First-principles data

Crystal  Symmetry  System  Theory  Remark  ΔE_sub [eV]
In3GaN4  P3m1  point defect S_N (site 4 of 4), 1 in 16  SevenNet-l3i5 (machine-learned potential)  -  -0.31
Sn2Si5Ge7  Cm  point defect In_Si (site 3 of 3), 1 in 10  DFT (r2SCAN)  doubtful  0.32
YSc2In2N5  Imm2  point defect O_N (site 1 of 5), 1 in 15  DFT-PBE  doubtful: it includes the strain energy of another functional's geometry  -2.19
CaZrO3  P3m1  Sc substituting for Zr, under +2% of biaxial strain in the (0001) plane (on the ordered crystal's own axes), 1 in 6  SevenNet-0 (machine-learned potential)  -  0.77
Ta2NbN3  P-6  point defect O_N, 1 in 18  DFT (r2SCAN)  doubtful: it includes the strain energy of another functional's geometry  -0.82
ZnSnPAs  Pmm2  point defect Cd_Zn, 1 in 8  PET-MAD-S 1.6 (machine-learned potential)  -  0.43
GeSiO4  Cmmm  F substituting for O (next to 2 Ge and 1 Si), 1 in 16  revTPSS  doubtful: it includes the strain energy of another functional's geometry  2.17
cubic GaAs  -  point defect Al_Ga, 1 in 16  DFT-PBE  doubtful  -0.26
NbSi5C6  P3m1  point defect B_C (site 4 of 6), 1 in 24  DFT (r2SCAN)  -  2.03
InBTeF4  F-43m  point defect Sb_Te, 1 in 4  rev-vdW-DF2  doubtful: it includes the strain energy of another functional's geometry  0.64
In3GaTeSe3  P3m1  point defect S_Te, 1 in 4  PBE+D3(BJ)  -  -0.89
δ-Pd2Al3  P-3m1  point defect Ga_Al (6-fold site), 1 in 18  PET-OMAD-S (machine-learned potential)  -  0.43
alpha-Rh2O3  -  point defect Pt_Rh, 1 in 16  vdW-DF-cx  doubtful: it includes the strain energy of another functional's geometry  1.86
Cd3Zn2S3Se2  Cm  point defect P_S (next to 1 Cd and 3 Zn), 1 in 9  DFT-PBE  doubtful: it includes the strain energy of another functional's geometry  2.33
hexagonal ReB2  P6_3/mmc  point defect P_B, 1 in 16  DFT-PBE  doubtful  1.45
alpha-Si3N4  P31c  C substituting for N (site 4 of 4), 1 in 16  DFT-PBEsol  doubtful: it includes the strain energy of another functional's geometry  4.13
SnGeSi14  P-42m  point defect Al_Si (site 1 of 5), 1 in 28  DFT (LDA)  doubtful: it includes the strain energy of another functional's geometry  0.69
fluorite-type CoSi2  Fm-3m  Sn substituting for Si, 1 in 16  DFT-PBEsol  doubtful: it includes the strain energy of another functional's geometry  1.73
HfZr3CN3  P3m1  point defect B_C, 1 in 4  DFT (r2SCAN)  -  1.50
ScGaAl2O6  R3  point defect In_Ga, 1 in 4  DFT-PBE  doubtful: it includes the strain energy of another functional's geometry  1.02
BaPbTi2O6  I4mm  Sb substituting for Pb, 1 in 4  vdW-DF2  doubtful: it includes the strain energy of another functional's geometry  1.70
PbSn2SSe2  P3m1  Sb substituting for Pb, 1 in 4  DFT-PBEsol  -  1.25
ZnS  Cm  point defect P_S (site 1 of 5), 1 in 15  PET-OMat-S (machine-learned potential)  -  2.10
InBr  Cmcm  point defect S_Br, 1 in 12  DFT (LDA)  doubtful: it includes the strain energy of another functional's geometry  0.93
inverse spinel Mg2SnO4  Imma  Al substituting for Sn, 1 in 4  DFT-PBE  -  -1.20
SnSi2O6  C2  point defect Al_Sn, 1 in 4  DFT (r2SCAN)  doubtful: it includes the strain energy of another functional's geometry  -1.95
Ge3Si3N8  R3  point defect O_N (next to 3 Si), 1 in 16  SevenNet-l3i5+D3(BJ) (machine-learned potential)  -  -0.48
NiCo2S4  I4_1/amd  point defect Mg_Co, 1 in 8  DFT (LDA)  doubtful: it includes the strain energy of another functional's geometry  0.38
MgCdZn6O8  Cm  point defect F_O (site 2 of 6), 1 in 16  SevenNet-0 (machine-learned potential)  -  -0.19
InGa2P3  P3m1  point defect Zn_Ga (site 1 of 2), 1 in 8  SevenNet-0+D3(BJ) (machine-learned potential)  -  0.47
SnSi3C4  P3m1  point defect B_C (site 1 of 4), under -1.5% of biaxial strain in the (0001) plane (on the ordered crystal's own axes), 1 in 16  optB88-vdW  doubtful: it includes the strain energy of another functional's geometry  1.58
HfSe2  -  I substituting for Se in a sheet, under -0.8% of biaxial strain in its plane, 1 in 24  DFT (LDA)  doubtful: it includes the strain energy of another functional's geometry  -0.04